Calculated properties

* cobalt ruthenium iridium oxide CoRuIr2O8 [No. 65]: r2SCAN+U mean Bader charge (Co) 1.51 e, mean Bader charge (Ru) 1.99 e, mean Bader charge (Ir) 2.02 e, mean Bader charge (O) -0.94 e
* potassium rhenium fluoride KReF5 [No. 15]: r2SCAN energy of formation -2.55 eV per atom
* Lu4PdGa12 intermetallic [No. 229]: r2SCAN plasma frequency 3.46 eV, rms Fermi velocity 6.63 ×10⁵ m/s, resistivity times mean free path 29.8 ×10⁻¹⁶ Ω m²
* Ag2Pt2O7 [Fd-3m]: HSE06 calculated band gap 0.00 eV